Compound, Symmetry, Case, lab value, Functional, Result
Ca3Al2O6, "R-3, rhombohedral", -, Ca3Al2O6 (Pa-3): formation enthalpy = -857.5 kcal/mol (298 K), r²SCAN, formation enthalpy -3.2 eV per atom
CuMgVO4, "Cmcm, orthorhombic", -, -, r²SCAN+U, formation enthalpy -2.2 eV per atom
Tb5Te4, "I4/m, tetragonal", element: Te, -, "r²SCAN+rVV10, harmonic", "min ω_opt(Γ) (r2SCAN, < 0 if imaginary) -15 cm-1; highest q = 0 phonon frequency from the analytic part of the r2SCAN dynamical matrix 168 cm-1; lowest cell-doubling phonon frequency (r2SCAN, negative if imaginary) -47 cm-1; max. imag. phonon freq. (r2SCAN, listed as negative, 0 if none) -47 cm-1; highest r2SCAN phonon frequency 168 cm-1"
SrPbO2, "C2/c, monoclinic", -, -, r²SCAN0, computed direct gap Eg^dir 3.24 eV; computed electronic band gap Eg with SOC included 3.18 eV; calculated density 7.72 g/cm3; signed distance to the hull of all other phases (positive above) 39 meV atom⁻¹
AlHf3N4, Pm-3m, -, -, r²SCAN, net magnetization 0.0 μB per atom
InZr4Te8, "P-3m1, trigonal", spin-orbit: if heavy, -, "the Boltzmann equation for a metal (on r²SCAN's electron-phonon coupling, with PBEsol's spin-orbit correction)", "electron-phonon resistivity ρe-ph at T = 300 K 135.19 μΩ cm; phonon-limited resistivity at 300 K along the most conductive direction (r2SCAN, with any spin-orbit correction) 94.68 μΩ cm; r2SCAN electrical resistivity anisotropy ratio (max/min, including any SOC correction) 9.87; electron λ_mfp (300 K, r2SCAN, any SOC correction applied) 3.8 nm; τ_Drude (300 K, r2SCAN, SOC-corrected where applicable) 10.0 fs; electrical resistivity of a square nanowire 8 nm wide at 300 K (r2SCAN, with any SOC correction) 125.9 μΩ cm"
Ba3ScTe5, "P6_3/mcm, hexagonal", -, -, r²SCAN+rVV10, formation enthalpy -1.8 eV per atom
Zr2Co, "I4/mcm, tetragonal", -, -, r²SCAN, shear modulus G 29 GPa; Young's modulus 81 GPa